DFT results

Compound	Space group	System	Theory	Substitution energy [eV]
α-Si3N4	P31c	Zn substituting for Si (site 1 of 2), 1 in 12	PET-OMat-S (machine-learned potential)	6.06